Ag2TiSe3 [Imm2, No. 44] | DFT (r2SCAN) | enthalpy of formation: -0.64 eV per atom
CdZn3O4 [R-3m] | MACE-MPA-0+D3(BJ) (machine-learned potential) | enthalpy of formation: -1.39 eV per atom